We ran TM on a (11-20) film of ScMoC2 (about 8 Å thick (on the ordered crystal's own axes), with Hf for the outermost Sc) and found that its WF is 3.95 eV.
When a (10-10)-oriented MoPd2Au2 surface (#164) (7.2 Å film) is calculated with HSE12s, the WF is 4.83 eV.
We ran PBEsol on a slab cut parallel to the (010) plane of CaMg2Cu2 (about 9 Å thick (on the ordered crystal's own axes), with Hg for the outermost Mg) and found that its WF is 3.38 eV.
When a (110) film of Ru2Rh2NiAl5 (about 8 Å thick, with Cu for the outermost Ru) is calculated with PBEsol, the WF is 4.86 eV.
We ran PBEsol on the (110) surface of Ni2CuAl3 (P4/mmm) (4.1 Å film) and found that its WF is 4.81 eV.
We ran PBEsol on a (1 0 0)-oriented CoNiSi4 surface (#59) (3.8 Å film) and found that its WF is 4.72 eV.
When the (110) surface of Mo3Cr (P4/mmm) (8.7 Å film) is calculated with PBEsol, the WF is 4.68 eV.
We ran HISS on a (0 1 0)-oriented ScHf2Zr3N6 surface (#12) (14.4 Å film) and found that its WF is 2.78 eV.
We ran r2SCAN on neutral As_S (next to 1 S) in a sheet of AsS2 (30-atom cell) (remark: doubtful) and found that its WF is 5.50 eV.
We ran PBEsol on a (0 0 1)-oriented CrRh2 surface (#141) (22.6 Å film) and found that its WF is 4.95 eV.
We ran r2SCAN on a (0001)-oriented Ca4Ga2Al surface (#166) (16.7 Å film) and found that its WF is 2.39 eV.
We ran HSE06 on the (100) surface of Mg2PtAg3O6 (C2/m) (7.6 Å film) and found that its WF is 5.99 eV.
We ran HSE06 on a (11-20)-oriented Sc5C surface (#166) (8.1 Å film) and found that its WF is 3.12 eV.
When a (1 0 0)-oriented NbNi8 surface (#139) (15.0 Å film) is calculated with BEEF-vdW, the WF is 4.96 eV.
We ran r2SCAN on a (1 1 0)-oriented ZrCd surface (#129) (8.7 Å film) and found that its WF is 3.69 eV.
We ran PBEsol on a (1 0 1)-oriented Ti4WGe3 surface (#140) (9.0 Å film) and found that its WF is 3.99 eV.
We ran HSE06 on a (1 0 0)-oriented MnAu2Ag surface (#119) (6.0 Å film) and found that its WF is 4.40 eV.
When the (11-20) surface of NiCu4Al2 (R3m) (5.3 Å film) is calculated with r2SCAN, the WF is 4.20 eV.
When a slab cut parallel to the (100) plane of RbCuF3 (about 12 Å thick) is calculated with r2SCAN, the WF is 6.06 eV.
When the (11-20) surface of Sr2YS3 (P-3m1) (8.1 Å film) is calculated with PBEsol, the WF is 2.29 eV.
When the (10-10) surface of CrRhAs (P-62m) (5.5 Å film) is calculated with r2SCAN (remark: not the ground state), the WF is 4.19 eV.
When a (0 0 1)-oriented FePt2 surface (#139) (22.6 Å film) is calculated with r2SCAN, the WF is 5.10 eV.
When a (11-20)-oriented Mo3RuCo2Si3 surface (#156) (3.9 Å film) is calculated with HSEsol, the WF is 4.49 eV.
We ran r2SCAN on a (0 0 1)-oriented Pt2Pd2Ni5 surface (#12) (11.0 Å film) and found that its WF is 4.99 eV.
When a (1 1 0)-oriented HfZrAg surface (#123) (6.8 Å film) is calculated with MS0, the WF is 3.67 eV.
When a (10-11)-oriented Ag2Cu3 surface (#166) (9.4 Å film) is calculated with r2SCAN+SOC, the WF is 4.28 eV.
When the (100) surface of AgCu6 (Immm) (6.6 Å film) is calculated with r2SCAN, the WF is 4.27 eV.
We ran HSE06 on a (0 1 0)-oriented Hf6CoPd2 surface (#38) (6.9 Å film) and found that its WF is 4.00 eV.
When a (1 0 0)-oriented Zr2PdZn2 surface (#127) (10.0 Å film) is calculated with HSE06, the WF is 3.38 eV.
We ran HSE06 on a (1 0 0)-oriented Y2CuSe surface (#63) (3.9 Å film) and found that its WF is 2.84 eV.
When a (1 0 0)-oriented BaPtNiAl5 surface (#44) (10.3 Å film) is calculated with WC, the WF is 3.44 eV.
We ran r2SCAN on a (1 1 0)-oriented V9Ir surface (#12) (7.9 Å film) and found that its WF is 4.22 eV.